Computed values

Within r2SCAN, ScCuAl₄ [P4/mmm] is found to have a ρ(300 K) for 8 nm × 8 nm wire from r2SCAN of 23.9 μΩ cm.